Simulation summary

formula	symmetry	system	method	remark	result	measured
TaS2 (tantalum disulfide)	R-3m	-	r2SCAN	-	density of states N(E) averaged over approximately EF ± 0.2 eV 0.461 states/eV per atom; ⟨vF⟩ 5.603 10⁵ m/s	-
Si2WZr	Pmc21	(010) face, 10.0-Å-thick slab	optB88-vdW	-	computed bandgap energy 0.00 eV	-
CaGeSi	R3m	-	r2SCAN	-	density of states N(E) averaged over approximately EF ± 0.2 eV 0.155 states/eV per atom; ⟨vF⟩ 4.173 10⁵ m/s	-
Al2AsP	Cm	(010) face, 4.0-Å-thick slab	r2SCAN	-	ionization potential 6.09 eV	-
O6Pb2ScTa	Amm2	neutral O self-interstitial (O_i), pure-element reservoirs, 30-atom supercell	PBE	doubtful: it includes the strain energy of another functional's geometry	E_f 0.98 eV	-
CuHfInO4	Imma	-	r2SCAN	-	electron effective mass m* 0.53 m₀	-
MoSSe4Te3W3	Pm	-	PBEsol	doubtful	electron effective mass m* 0.43 m₀	-
Ga2InN6Sc3	P3m1	-	PBEsol0	-	computed bandgap energy 3.03 eV	-
W2Mo	P-3m1	-	r2SCAN	-	density of states N(E) averaged over approximately EF ± 0.2 eV 0.444 states/eV per atom; ⟨vF⟩ 8.348 10⁵ m/s	-
MoS2 (molybdenum disulfide)	-	P substitutional on S (PS) in a sheet, 12.5% P doping	rSCAN	doubtful	work function 6.08 eV	-
Zr2CSn MAX phase	P63/mmc	Sc substituting for Zr, 6.25% Sc	PBE	-	density of states N(E) averaged over approximately EF ± 0.4 eV 0.387 states/eV per atom	-
face-centered cubic aluminum	-	(111) face, 11.7-Å-thick slab	r2SCAN	-	work function 4.16 eV	work function = 4.25 eV (single crystal, (111) face, clean surface)